Calculations on Ga3Pt3Mg [R-3] with PET-OMAD-S (machine-learned potential) yield a bulk modulus of 140 GPa.

Calculations on the (10-10) facet of Zr2ScN3 [P-3m1] (11.1 Å thick film) with DFT-r2SCAN yield a density of states within about 0.2 eV of the Fermi level of 0.346 states/eV per atom.

Calculations on ZnY3Mg3Si2 [P-62m] with TM yield a density of states within about 0.4 eV of the Fermi level of 0.446 states/eV per atom.

With DFT-PBEsol, we obtain for the (100) facet of CoFeTa4 [I422] (6.0 Å thick film) a work function of 3.67 eV.